First-principles data

homogeneous gas reaction in which CrO2Cl2 and SiH2Cl2 swap ligands to yield CrH(O)2Cl and SiHCl3 / transition-state theory with Eckart tunneling on ωB97M-V//ωB97X-D3(BJ) (remark: not checked against measurements) / log10 of the reaction efficiency k/k_coll at 100 °C in the high-pressure limit -20.2 / log10 of the reaction efficiency k/k_coll at 200 °C in the high-pressure limit -17.1 / log10 of the reaction efficiency k/k_coll at 300 °C in the high-pressure limit -15.1 / log10 of the reaction efficiency k/k_coll at 400 °C in the high-pressure limit -13.7
reaction of SiHClF2 with HF to form SiHF3 and HCl in the gas phase / transition-state theory with Eckart tunneling on ωB97M-V//ωB97X-D3(BJ) (remark: this method missed its lab check on rates) / log10 of the reaction efficiency k/k_coll at 100 °C in the high-pressure limit -17.7 / log10 of the reaction efficiency k/k_coll at 200 °C in the high-pressure limit -14.9 / log10 of the reaction efficiency k/k_coll at 300 °C in the high-pressure limit -13.0 / log10 of the reaction efficiency k/k_coll at 400 °C in the high-pressure limit -11.7
bimolecular gas-phase insertion step SiCl2 + SiH(CH3)3 → CH3Si(CH3)2SiHCl2 / transition-state theory with Eckart tunneling on ωB97M-V//ωB97X-D3(BJ) (remark: this method missed its lab check on rates; may be far slower at low pressure) / log10 of the reaction efficiency k/k_coll at 100 °C in the high-pressure limit -13.3 / log10 of the reaction efficiency k/k_coll at 200 °C in the high-pressure limit -11.6 / log10 of the reaction efficiency k/k_coll at 300 °C in the high-pressure limit -10.5 / log10 of the reaction efficiency k/k_coll at 400 °C in the high-pressure limit -9.7
reaction of SiHCl(OCH3)2 with CH3OH to form SiH(OCH3)3 and HCl in the gas phase / transition-state theory with Eckart tunneling on ωB97M-V//ωB97X-D3(BJ) (remark: this method missed its lab check on rates) / log10 of the reaction efficiency k/k_coll at 100 °C in the high-pressure limit -12.9 / log10 of the reaction efficiency k/k_coll at 200 °C in the high-pressure limit -11.4 / log10 of the reaction efficiency k/k_coll at 300 °C in the high-pressure limit -10.4 / log10 of the reaction efficiency k/k_coll at 400 °C in the high-pressure limit -9.7
reaction of Hf(CH3O)Cl3 with CH3OH to form Hf(CH3O)2Cl2 and HCl in the gas phase / transition-state theory with Eckart tunneling on ωB97M-V//ωB97X-D3(BJ) (remark: this method missed its lab check on rates) / log10 of the reaction efficiency k/k_coll at 100 °C in the high-pressure limit -5.8 / log10 of the reaction efficiency k/k_coll at 200 °C in the high-pressure limit -5.6 / log10 of the reaction efficiency k/k_coll at 300 °C in the high-pressure limit -5.5 / log10 of the reaction efficiency k/k_coll at 400 °C in the high-pressure limit -5.3
reaction of MoOCl3I with HI to form MoOCl2I2 and HCl in the gas phase / transition-state theory with Eckart tunneling on ωB97M-V//ωB97X-D3(BJ) (remark: this method missed its lab check on rates) / log10 of the reaction efficiency k/k_coll at 100 °C in the high-pressure limit -12.3 / log10 of the reaction efficiency k/k_coll at 200 °C in the high-pressure limit -10.7 / log10 of the reaction efficiency k/k_coll at 300 °C in the high-pressure limit -9.6 / log10 of the reaction efficiency k/k_coll at 400 °C in the high-pressure limit -8.8
gas-phase protolytic ligand exchange between MoBr4 and CH3CH(CH3)OH forming Mo(CH3CH(CH3)O)Br3 and HBr / transition-state theory with Eckart tunneling on ωB97M-V//ωB97X-D3(BJ) (remark: this method missed its lab check on rates) / log10 of the reaction efficiency k/k_coll at 100 °C in the high-pressure limit -5.1 / log10 of the reaction efficiency k/k_coll at 200 °C in the high-pressure limit -5.2 / log10 of the reaction efficiency k/k_coll at 300 °C in the high-pressure limit -5.2 / log10 of the reaction efficiency k/k_coll at 400 °C in the high-pressure limit -5.2
gas-phase oxidative addition Rh(C2H4)(acac) + N2H4 → Rh(C2H4)(acac)(NH2)2, acac: acetylacetonate / transition-state theory with Eckart tunneling on ωB97M-V//ωB97X-D3(BJ) (remark: this method missed its lab check on rates; spin-contaminated; may be far slower at low pressure) / log10 of the reaction efficiency k/k_coll at 100 °C in the high-pressure limit -12.8 / log10 of the reaction efficiency k/k_coll at 200 °C in the high-pressure limit -11.3 / log10 of the reaction efficiency k/k_coll at 300 °C in the high-pressure limit -10.3 / log10 of the reaction efficiency k/k_coll at 400 °C in the high-pressure limit -9.5